crystal	case	method	remark	result
interstitial H near the interface of SiO<sub>2</sub> on the polar faces of GaN	5.0 Å into the GaN from interface 1, the Ga face, (0001), of GaN against SiO2, bonded to 1 N at charge +1, bonded to 3 Ga at charge -1	TASK	one site in one model; the same calculation in HSE06 missed its lab check	thermodynamic charge transition level ε(+1/-1) referenced to the GaN valence band maximum 2.40 eV
H interstitial near the Al<sub>2</sub>O<sub>3</sub>/GaN(0001) interface	4.6 Å into the amorphous Al2O3 from interface 2, the N face, (000-1), of GaN against Al2O3, bonded to 1 O at charge +1, bonded to 1 Al at charge -1	HISS	one site in one model; its depth differs with its charge; the same calculation in HSE06 missed its lab check	thermodynamic charge transition level ε(+1/-1) referenced to the GaN valence band maximum 3.34 eV
V_N near the interface of coherently strained Al<sub>0.25</sub>Ga<sub>0.75</sub>N on GaN(0001)	6.2 Å into the GaN from interface 2, the N face, (000-1), of GaN against Al0.25Ga0.75N, at a site bonded to 4 Ga	TASK	one site in one model; the same calculation in HSE06 missed its lab check	thermodynamic charge transition level ε(+1/0) referenced to the GaN valence band maximum 2.69 eV; thermodynamic charge transition level ε(0/-1) referenced to the GaN valence band maximum 2.72 eV